At the PBEsol on HSE06 geometries level, a Li substitutional on Ga adjacent to a Ca substitutional on Ga (Li_Ga–Ca_Ga) in monoclinic Ga2O3 (charge -2, spin 1/2, on the Ga site with 4 O at a mean 1.84 Å and the Ga site with 6 O at a mean 2.00 Å, about C1 symmetry, nucleus: Ga with 6 O at 1.93 to 2.03 Å, 1.93 Å from the atom with the most spin) shows a quadrupole coupling eQVzz/h of ⁶⁹Ga of 11.2 MHz and a net spin on the atom (in its Voronoi cell) of -0.005 electrons.
At the HSE06 hybrid DFT level, Li on Ga's site next to S on N's site in wurtzite GaN (P63mc) (charge +1, spin 1, about Cs symmetry, nucleus: Ga with 4 N at 1.92 to 1.98 Å, 1.98 Å from the atom with the most spin, mean of 2 alike) shows a quadrupole coupling eQVzz/h of ⁶⁹Ga of 22.5 MHz, a field-gradient asymmetry η of 0.14, a net spin on the atom (in its Voronoi cell) of -0.001 electrons, a net s spin on the atom (in its PAW sphere) of -0.005 electrons, a net p spin on the atom (in its PAW sphere) of -0.005 electrons and a net d spin on the atom (in its PAW sphere) of 0.011 electrons.